Computed values

[optB88-vdW] Ge2 Sc4 Se3 Te5 in R3m, #160: energy of formation = -0.42 eV/atom
[MACE-MPA-0 (machine-learned potential)] NiSi3P4 in I-42m: energy of formation = -0.27 eV/atom
[PBE] PbSi3C3Sn in P3m1: energy of formation = 0.41 eV/atom
[PBE] TaCoCr in P3m1: energy of formation = 0.18 eV/atom
[PBEsol] TiSn2S3Se3 in P3m1 (remark: doubtful: it includes the strain energy of another functional's geometry): energy of formation = -0.61 eV/atom
[SCAN] Cd1 Mg1 O3 Zn1 in P1, #1, P1 chemical order, 69% hetero-pairs (remark: doubtful: it includes the strain energy of another functional's geometry): energy of formation = -1.92 eV/atom
[PW91] Hf2 Mo1 N5 Ti2 in I4mm, #107 (remark: doubtful: it includes the strain energy of another functional's geometry): energy of formation = -1.44 eV/atom
[MACE-MPA-0 (machine-learned potential)] wurtzite cadmium telluride in P63mc, #186, Cmc2₁ starting structure: energy of formation = -0.49 eV/atom; vs experiment: CdTe (F-43m): formation enthalpy = -24 kcal/mol (300 K)
[r2SCAN] Co5 Fe3 in Pmm2, #25 (remark: doubtful: it includes the strain energy of another functional's geometry): energy of formation = -0.15 eV/atom
[SevenNet-0 (machine-learned potential)] Hf1 Ni2 Si2 in I4/mmm, #139: energy of formation = -0.78 eV/atom
[PBEsol] Li2BiAsO6 in P4/m: energy of formation = -1.23 eV/atom
[PW91] La3 N3 O4 Ta2 in I-4m2, #119 (remark: doubtful: it includes the strain energy of another functional's geometry): energy of formation = -2.38 eV/atom
[PBE] Ba2MnReSb4 in I-4m2: energy of formation = -0.33 eV/atom
[LDA] Bi1 Ga1 Ge2 Te5 in P3m1, #156: energy of formation = -0.12 eV/atom
[rev-vdW-DF2] Ge2 S5 Sc2 in P-3m1, #164: energy of formation = -1.26 eV/atom
[PBE] Na2 Nb1 P4 Ta1 in C2/m, #12: energy of formation = -0.52 eV/atom
[r2SCAN+rVV10] PdTe2 in P-3m1: energy of formation = -0.35 eV/atom; vs experiment: formation enthalpy = -75.75 kJ/mol (298.15 K, solution calorimetry)
[MACE-MPA-0 (machine-learned potential)] N2 Nb1 Ta1 in P-6m2, #187: energy of formation = -1.09 eV/atom
[r2SCAN] Co2 Ir1 Pd1 Si8 in P4/mmm, #123 (remark: doubtful: it includes the strain energy of another functional's geometry): energy of formation = -0.37 eV/atom
[PET-MAD-S 1.6 (machine-learned potential)] Al5 As2 P2 Sb1 in Imm2, #44: energy of formation = -0.56 eV/atom
[vdW-DF-cx] Bi2 Na1 Sb2 Sc1 in Amm2, #38 (remark: doubtful: it includes the strain energy of another functional's geometry): energy of formation = -0.34 eV/atom
[revPBE] Cl6 Fe1 V1, isolated sheet: energy of formation = -1.06 eV/atom
[optB88-vdW] S1 Se1 Zr1 in P21/m, #11: energy of formation = -1.62 eV/atom
[PBEsol] C1 Mo1 Ti1 in P3m1, #156: energy of formation = -0.52 eV/atom
[SevenNet-l3i5 (machine-learned potential)] Al1 Cu2 Ga1 O4 in P-3m1, #164: energy of formation = -1.70 eV/atom
[MACE-MPA-0 (machine-learned potential)] C2 Ge1 Si5 in Cm, #8: energy of formation = 0.33 eV/atom
[PBEsol] MgSnCSe in R3m: energy of formation = 0.40 eV/atom
[PBE] Cr2 Er2 Ga5 V2 in Ibam, #72: energy of formation = -0.17 eV/atom
[MACE-MPA-0 (machine-learned potential)] In1 La1 Se1 Te1 in R3m, #160: energy of formation = -1.24 eV/atom
[vdW-DF2] Lu1 O3 Sc1 in R-3c, #167 (remark: doubtful: it includes the strain energy of another functional's geometry): energy of formation = -3.66 eV/atom
[MS2] C3 Ta1 V1 W1 in P3m1, #156 (remark: doubtful: it includes the strain energy of another functional's geometry): energy of formation = -0.22 eV/atom
[PBE+D3] Sb2Si3O9 in P63/m: energy of formation = -2.15 eV/atom